Calculations on the (101) face of F2 O1 S1 in P21/c, no. 14 with r2SCAN+rVV10 yield a surface formation energy of 0.13 J/m2.
Calculations on ordered Hg0.5Zn0.5S in I-42d, no. 122 with r2SCANh yield a formation energy from the elements of -0.63 eV per atom.
With r2SCAN+rVV10, we obtain for In4 Rh3 Ru1 in Cmmm, no. 65 a mass per unit volume of 11.13 g/cm³, a ΔE vs. competing phases of 7 meV per atom, a cohesive energy per atom of 4.78 eV per atom and a DOS at the Fermi level of 0.19 per eV per atom.
Calculations on Li2MgB4H in R-3m with DFT-r2SCAN yield a net magnetic moment μ of 0.00 Bohr magnetons per atom.